Simulation summary

Task: estimate the r²SCAN result for Hf$_3$Zr$_3$Sn$_2$ (Pmmm).
Answer: lightness (L*) 75, colour parameter a* 4, CIE b* -3 and chroma (C*$_{ab}$) 5